First-principles data

HSE06 run on gallium(III) arsenide, Ga antisite on the As site (Ga_As), charge +1, spin 3/2, about Td symmetry, nucleus: As with 4 Ga at 2.45 Å, 8.03 Å from the atom with the most spin, mean of 12 alike (remark: the ground state is unsure) finished: quadrupole coupling constant e²qQ/h of ⁷⁵As = 5.00 MHz, quadrupole asymmetry parameter = 0.07, Voronoi spin population of the atom = 0.017 electrons, s-orbital spin population in the atom's PAW sphere = 0.001 electrons, local p-channel spin population (PAW-sphere projection) = 0.009 electrons